First-principles data

1. Ru2Rh(10-11) surface [P-3m1], 9.2 Å film: CHGNet 0.3.0 (machine-learned potential) surface formation energy 1.8 J m-2
2. CsGaP [Immm], (100) surface, 5.8 Å film: PET-OMAD-S (machine-learned potential) surface formation energy 0.6 J m-2
3. HfSeTe [P3m1], selenium-site bismuth (site 1 of 4), 1 in 16: r²SCAN+D3(BJ) substitutional energy 3.0 eV
4. CdBiS2Cl [C2/m]: r2SCAN hole effective mass (harmonic mean over directions) 0.932 m0
5. CsAuNH3 [C2/c]: BEEF-vdW calculated max. energy gap near EF 0.918 eV, calculated energy separation between the highest filled and lowest empty states 0.918 eV
6. MgZr3Sc3Sn [Pm]: PBEsol incompressibility 79 GPa
7. PtSe4, platinum-site iridium in a sheet, 1 in 4: r2SCAN electron work function 5.2 eV
8. Co7Cu [Fm-3m], neutral Cu vacancy, 32-atom cell, Cu-rich: r2SCAN E_f 1.2 eV
9. Pt3In2 [P63/mmc], Ga substituting for In (site 2 of 3), 1 in 16: HSE06 N(E) within ~0.4 eV of EF 0.153 states/eV per atom
10. Ta3W4Cr(110) surface [P4/mmm], 11.1 Å film: PBEsol electron work function 4.8 eV
11. ordered Sc0.375In0.375Ga0.25N [Pm], indium-site tin (site 3 of 3), 1 in 6: PET-OMAD-S (machine-learned potential) substitutional energy 0.0 eV
12. Zr2Zn3Ga3 [Pmmm], gallium-site silicon (next to 2 Ga, 6 Zn and 4 Zr), 1 in 12: r2SCAN cell length a 3.989 angstrom, b 4.021 angstrom, c-axis length 8.154 angstrom, ⟨dNN⟩ (dopant site, 12-fold coordination) 2.844 angstrom, per-atom volume change ΔV/V0 -0.480 %
13. TaPt2Se3Te3(010) surface [Cm], 3.8 Å film: r2SCAN avg. NN distance rNN 2.454 angstrom, distance between the top and bottom atomic planes of the slab 4.519 angstrom, shortest nearest-neighbor distance 2.374 angstrom
14. ordered Hg0.2Zn0.8S0.4Te0.6(010) surface [Cm], 4.1 Å film: HSE06 E_vac − E_CBM 3.0 eV
15. MgZr3Pt2PdAl2 [Cm], neutral vacant aluminum site, 27-atom cell: r2SCAN mean radial displacement of the defect's first coordination shell (positive outward) -0.048 angstrom, displacement d_max of the most displaced host atom 0.312 angstrom
16. SrYCuSe3 [P21/m], selenium-site antimony (next to 1 Cu), 1 in 12: r2SCAN calculated max. energy gap near EF 0.966 eV, calculated energy separation between the highest filled and lowest empty states 0.000 eV
17. ScCuIn [P-62m]: HISS N(E) within ~0.2 eV of EF 0.262 states/eV per atom
18. Zr3PbO8 [I-42m], neutral vacant zirconium site (4-fold site), 24-atom cell: GW (G₀W₀@r²SCAN) calculated max. energy gap near EF 1.727 eV, calculated energy separation between the highest filled and lowest empty states 1.727 eV
19. CoNi2AgAl4 [P4/mmm]: r²SCAN+rVV10 N(E) within ~0.4 eV of EF 0.320 states/eV per atom, spin polarization around the Fermi energy -15.21 %, maximum local spin moment 1.085 μ_B
20. YB2C [Pbam]: PBEsol E_f -0.6 eV atom⁻¹
21. CaZrIr2Al(100) surface [I-4m2], 6.3 Å film: r²SCAN+SOC (remark: doubtful) N(E) within ~0.2 eV of EF 0.522 states/eV per atom
22. CaRh2Ge2 [P4/nmm], neutral vacant rhodium site (4-fold site), 30-atom cell, from the pure elements: SG4 (remark: doubtful: it includes the strain energy of another functional's geometry) E_f 1.9 eV
23. Sr2Ir2InSi [P4mm], strontium-site hafnium (9-fold site), 1 in 8: PET-OMAD-S (machine-learned potential) substitutional energy 0.4 eV
24. V4NiGa(100) surface [Cmmm], 7.8 Å film: HISS+SOC (remark: doubtful: it includes the strain energy of another functional's geometry) surface formation energy 2.6 J m-2
25. rhombohedral Ni3C: rVV10 N(E) within ~0.4 eV of EF 0.628 states/eV per atom
26. TiNi8 [I4/mmm]: r2SCAN N(E) within ~0.4 eV of EF 0.896 states/eV per atom, spin polarization around the Fermi energy -58.96 %, maximum local spin moment 0.500 μ_B
27. LuScO2 [R-3m], (11-20) surface, 8.6 Å film: sX-LDA calculated VBM–CBM gap 0.0 eV
28. Ba5Sr4 [I4/mmm], (100) surface, 7.2 Å film: PBEsol electron work function 2.5 eV
29. ScOBr, neutral antisite scandium on the bromine sublattice in a sheet, 24-atom cell: HSE12 (remark: doubtful) ionization potential (IP) 3.0 eV
30. Rh5CoAl4 [P4/mmm]: PBEsol transverse elastic wave velocity in the polycrystal 3.506 km s⁻¹, ΘD (elastic) 495.3 K
31. Ti5Sb3(101) surface [I4/mcm], 7.2 Å film: HSE06 calculated VBM–CBM gap 0.0 eV
32. Pd3Pb2Se2 [R-3m], neutral Se vacancy, 28-atom cell, from the pure elements: SevenNet-l3i5 (machine-learned potential) E_f 1.8 eV